Simulation summary

Task: estimate the r2SCAN+rVV10 result for R-3m RbLuO2(10-11) on I-42d AgAlSe2(110).
Answer: work of separation per unit area 1.35 J/m², closest atomic contact across the interface 1.73 Å and interfacial dipole energy -3.76 eV

Task: estimate the r2SCAN+rVV10 result for the Nb2PtS6 homobilayer (remark: this method failed a lab check: work of separation).
Answer: separation energy per unit area 0.351 J/m²

Q: What does r2SCAN+rVV10 give for Se (10-10) on ZnF2 (100)?
A: The work of separation per unit area is 0.273 J/m², the closest atomic contact across the interface is 2.76 Å and the interfacial dipole energy is -0.720 eV.

Q: What does r2SCAN+rVV10 give for cubic GaN (110) on KMgF3 (110)?
A: The work of separation per unit area is 1.38 J/m², the closest atomic contact across the interface is 1.91 Å and the interfacial dipole energy is 0.640 eV.

Q: What does r2SCAN+rVV10 give for LaCu2 (0001) on body-centered cubic W (110)?
A: The work of separation per unit area is 3.98 J/m², the closest atomic contact across the interface is 2.52 Å and the contact potential difference is -0.637 eV.

Q: What does r2SCAN+rVV10 give for P-3m1 MgCl2(0001) on Fm-3m Be2C(111)?
A: The work of separation per unit area is 0.247 J/m², the closest atomic contact across the interface is 3.06 Å and the interfacial dipole energy is -0.323 eV.

Task: estimate the r2SCAN+rVV10 result for MgCu2 (100) on VB (010).
Answer: work of separation per unit area 4.09 J/m², closest atomic contact across the interface 2.13 Å and contact potential difference 0.368 eV

Q: What does r2SCAN+rVV10 give for Nb (110)/BeAl2O4 (100) (remark: this method failed a lab check: a work of adhesion's change between two substrates)?
A: The interface separation energy is 1.99 J/m², the adhesion work (no more than twice the surface energy of the metal) is 1.99 J/m² and the Young contact angle θ_Y is 101 deg.